First-principles data

RuPtNi2Al2 in P4mm, (110) surface, 5.9 Å film | r2SCAN+rVV10 | workfunction 5.0 eV
intermetallic MgRh2In (110) in Fm-3m, #225, t_film = 8.9 Å | DFT-LDA | workfunction 4.7 eV
VSn2Se6 (vanadium tin selenide) in P-31m, #162, two-dimensional structure, number of layers: 1 | DFT-LDA | workfunction 6.0 eV
YScIr in Pnma, (001) surface, 12.8 Å film | MS-B86bl | workfunction 2.9 eV
intermetallic Pd2AuBi4 (10-11) in R-3m, #166, t_film = 7.8 Å | HISS (remark: doubtful) | workfunction 4.4 eV
intermetallic SrNi4Sn2 (101) in I4/mcm, #140, t_film = 10.9 Å | hybrid DFT (HSE06) | workfunction 3.6 eV
intermetallic Ag3Al (001) in C2/c, #15, t_film = 9.4 Å | r2SCAN+D3(BJ) | workfunction 4.6 eV
ScPd4As2 (scandium palladium arsenide) in P42/mnm, #136, (001) surface, t_film = 4.0 Å | DFT (PBEsol) | workfunction 4.8 eV
ScAgAs2 (scandium silver arsenide) in P4/nmm, #129, (100) surface, t_film = 9.6 Å | DFT-LDA | workfunction 4.8 eV
Sc2InS, (11-20) film, about 9 Å thick (on the ordered crystal's own axes), with Te for the outermost S | DFT (PBEsol) | workfunction 3.4 eV
Ni3Cu2Al in P-3m1, (0001) surface, 12.3 Å film | hybrid DFT (HSE06) | workfunction 4.8 eV
TaW2Mo in P4mm, (110) surface, 6.7 Å film | SG4 | workfunction 4.7 eV
TiPt2Cu in P4/mmm, (110) surface, 11.4 Å film | TM | workfunction 4.8 eV
ZrCr6Ge6 in P6/mmm, (10-11) surface, 11.5 Å film | hybrid DFT (HSE06) | workfunction 4.6 eV
intermetallic LaAuGaAl2, (100) surface slab, ~9 Å thick ({100} of the parent tetragonal lattice) | HSE12s | workfunction 4.1 eV
tantalum ditelluride in P-6m2, #187, two-dimensional structure, 4L | rVV10 (remark: doubtful: the cells may differ in a second way, such as a distortion that only some of them made, so their differences needn't come from the stated change) | workfunction 5.1 eV
Pt5NiGe3 in Amm2, (010) surface, 5.8 Å film | WC | workfunction 5.1 eV
Hf4CuZn in P4/mmm, (110) surface, 8.9 Å film | DFT (r2SCAN) | workfunction 4.2 eV
intermetallic SrCuZn3 (100) in Cmcm, #63, t_film = 12.0 Å | r2SCAN+D3(BJ) | workfunction 3.6 eV
WCr2 in I4/mmm, (001) surface, 8.8 Å film | DFT (PBEsol) | workfunction 4.0 eV
ScInMnSe3 (scandium indium manganese selenide) in Cmcm, #63, (110) surface, t_film = 11.1 Å | DFT (r2SCAN) (remark: not the ground state) | workfunction 4.6 eV
intermetallic ZrAg4 (001) in Immm, #71, t_film = 7.3 Å | DFT (PBEsol) | workfunction 3.6 eV
HgAs2 (mercury arsenide) in P-3m1, #164, (10-11) surface, t_film = 8.4 Å | hybrid DFT (HSE06) | workfunction 4.6 eV
ZrNbRuC in P-6m2, (11-20) surface, 7.8 Å film | hybrid DFT (HSE06) | workfunction 3.5 eV